Computed values

| Crystal | Theory | Remark | log10 of the doping limit per cubic centimeter |
|---|---|---|---|
| MoS$_2$ with 10^20.7 niobium dopant atoms per cubic centimetre, synthesized at 700 °C with the anion share set to 0.6 | VASP (PBEsol with hybrid band edges) | in holes, at the solubility limit | 19.28 |